Computed values

4H-SiC (P6₃mc), O at the C position next to O at the C position, 4H phase, net charge +1, total spin 1/2, both on carbon h sites, approximate point group C1 | r²SCAN on HSE06 geometries (remark: this charge is never the stable one) | net spin on all the C atoms: 0.23 electrons | net spin on all the O atoms: 0.08 electrons | net spin on all the Si atoms: 0.69 electrons